According to PBEsol, Ti,C-codoped wurtzite AlN with 4.17% of the cation sites occupied by Ti and 4.17% of the anion sites by C (stress-free, one quasi-random Al46Ti2C2N46 cell, single domain) (remark: not checked against measurements) has an elastic stiffness C11 of 368 GPa, an elastic stiffness C12 of 139 GPa, an elastic stiffness C13 of 110 GPa, an elastic stiffness C33 of 333 GPa and an elastic stiffness C44 of 109 GPa.
According to HSE06, wurtzite GaN with Be on 18.8% of the cation sites and compensating vacancies on 6.25% of the N sites (stress-free, one quasi-random Ga39Be9N45 cell, single domain) (remark: not checked against measurements) has an elastic stiffness C11 of 318 GPa, an elastic stiffness C12 of 119 GPa, an elastic stiffness C13 of 92 GPa, an elastic stiffness C33 of 349 GPa and an elastic stiffness C44 of 87 GPa.
According to PBEsol, polar orthorhombic (Pca21) HfO2 with La on 6.25% of the cation sites and F on 3.12% of the anion sites (stress-free, one quasi-random Hf30La2O62F2 cell, single domain, axis 1 the long one and 3 along the polarization as counted from fluorite) (remark: not checked against measurements) has an elastic stiffness C11 of 347 GPa, an elastic stiffness C22 of 377 GPa, an elastic stiffness C33 of 371 GPa, an elastic stiffness C23 of 133 GPa, an elastic stiffness C13 of 112 GPa and an elastic stiffness C12 of 144 GPa.
At the r2SCAN level, wurtzite GaN alloyed with Ca and Hf at 16.7% and 16.7% of the cation sites, respectively ((0001) film at 0% biaxial strain, one quasi-random Ga32Ca8Hf8N48 cell, single domain) (remark: not checked against measurements) shows an elastic stiffness C11 of 246 GPa, an elastic stiffness C12 of 121 GPa, an elastic stiffness C13 of 108 GPa, an elastic stiffness C33 of 221 GPa and an elastic stiffness C44 of 67 GPa.